Crystal & Space group & Case & Method & Remark & Result \\
\hline
yttrium nickel oxide Y$_2$Ni$_2$O$_7$ & Fd-3m & (110) slab, ISPIN = 1 & DFT-r2SCAN & - & ionization potential 5.73 eV \\
nickel germanide Ni$_2$Ge & P4/nmm & - & DFT-r2SCAN & - & magnetization M 0.00 Bohr magnetons per atom \\
MnGeO$_3$ ilmenite & - & - & r²SCAN+U & - & modulus of elasticity in shear 70 GPa; E 186 GPa \\
manganese vanadium oxide MnV$_2$O$_7$ & C2/c & - & r²SCAN+U & - & formation energy per atom -2.07 eV/atom \\
sodium magnesium aluminum boride NaMg$_2$AlB$_4$ & P6$_3$/mmc & face: (0 0 1) & r²SCAN, with faces that a learned potential relaxed and DFT didn't & - & formation energy of a 5 nm nanoparticle from MLIP-relaxed slabs (no DFT relaxation) 0.051 eV/atom \\
cesium zirconium tin telluride Cs$_2$ZrSnTe$_4$ & P2/m & - & r²SCAN+rVV10 & - & modulus of elasticity in shear 19 GPa; E 46 GPa \\
orthorhombic LaBaNaSiO5 & No. 46 & - & r²SCAN+U, at the ground state's structure & - & estimated E$_C$ − E_5d(Ce³⁺) 0.84 eV \\
potassium thulium zirconium selenide KTmZrSe$_4$ & Pnma & - & DFT-HSE06 & 4f levels left out & computed band-gap energy 1.52 eV \\
K$_5$SbTe & P6$_3$/mmc & - & HSE06+D3 & - & formation energy per atom -0.76 eV/atom \\
GaCsPo$_2$ & I4/mcm & - & DFT-HSE06 & - & magnetization M 0.00 Bohr magnetons per atom \\
titanium nitride Ti$_{10}$N$_{13}$ & C2/m & (001) slab, slab: large & RPBE & - & chlorine adsorption energy calculated with the RPBE functional -0.32 eV \\
Na7O3(OH) & Cmc21 & - & r²SCAN+rVV10 & - & magnetization M 0.00 Bohr magnetons per atom \\
intermetallic Ni$_2$PtGa$_3$ & Cmmm & hydrogen interstitial (H$_\text{i}$) & DFT-r2SCAN & in a cell of 12 atoms & single-atom hydrogen binding energy in the host -0.55 eV; volume change on inserting one H atom 1.0 Å³ \\
tantalum ruthenium telluride TaRuTe$_4$ & C2/m & - & DFT-r2SCAN & - & volume per atom 27.7 Å³/atom \\
BaSrO2 & P4/mmm & - & DFT-HSE06 & - & computed band-gap energy 3.57 eV \\
intermetallic LiMgZr$_2$Pd$_2$ & P4mm & hydrogen interstitial (H$_\text{i}$) & DFT-r2SCAN & - & single-atom hydrogen binding energy in the host 0.80 eV; volume change on inserting one H atom 3.4 Å³; change in the cell's net magnetic moment due to a single hydrogen interstitial 0.00 μ_B \\
strontium palladium selenide SrPdSe & Cmcm & neutral selenium vacancy defect (Vac$_\text{Se}$) & DFT-r2SCAN & - & change in net spin moment caused by a single vacancy 0.00 μ_B \\
intermetallic Sr$_2$IrZn & R3m & - & r²SCAN+rVV10 & - & magnetization M 0.00 Bohr magnetons per atom \\
Y2HfRu & Pnma & - & SCAN & - & density ρ 7.72 g cm⁻³; DOS at the Fermi level 1.02 per eV per atom \\
CdZnSb2 & P212121 & - & r²SCAN+rVV10 & - & bulk modulus B$_0$ 52 GPa \\
Pa2Ni9P & Immm & - & DFT-r2SCAN & - & modulus of elasticity in shear 73 GPa; E 195 GPa \\
intermetallic Ta$_2$Au$_6$Al & C2/m & compare: mixture & RPBE & - & RPBE equilibrium volume 17.81 Å³/atom; formation energy computed using the RPBE functional -0.136 eV/atom \\
KLi11Au6Sn6 & P-3m1 & - & r²SCAN+rVV10 & - & volume per atom 18.8 Å³/atom \\
KNaBa7Al12O24Te & R3m & - & DFT-r2SCAN & - & bulk modulus B$_0$ 72 GPa \\